First-principles data

GaAl₇N₈ (#8), substitutional Bi on the Ga site, alloy with an ordered atomic arrangement by r²SCAN (remark: this charge state isn't settled) -> nearest-neighbour Bi–N distance, charge state -2 2.28 Å, off-center displacement of Bi (charge state -2) 0.36 Å
h-boron nitride, substitutional Bi on the B site by HSE06 -> nearest-neighbour Bi–N distance, charge state +1 2.02 Å, off-center displacement of Bi (charge state +1) 0.97 Å, nearest-neighbour Bi–N distance, charge state 0 2.05 Å, off-center displacement of Bi (charge state 0) 0.92 Å, nearest-neighbour Bi–N distance, charge state -2 2.13 Å, off-center displacement of Bi (charge state -2) 1.15 Å
Si2ON2 (Cmc21), Bi on Si's site by r²SCAN -> nearest-neighbour Bi–N distance, charge state 0 2.12 Å, off-center displacement of Bi (charge state 0) 0.43 Å, nearest-neighbour Bi–N distance, charge state -1 2.18 Å, off-center displacement of Bi (charge state -1) 0.65 Å, nearest-neighbour Bi–O distance, charge state -4 2.45 Å, off-center displacement of Bi (charge state -4) 1.50 Å
alpha-Si3N4 (P31c), Bi on Si's site, on the 6c site with 4 N neighbours at a mean 1.74 Å by r²SCAN -> nearest-neighbour Bi–N distance, charge state -4 2.36 Å, off-center displacement of Bi (charge state -4) 1.95 Å, nearest-neighbour Bi–N distance, charge state -5 2.45 Å, off-center displacement of Bi (charge state -5) 2.00 Å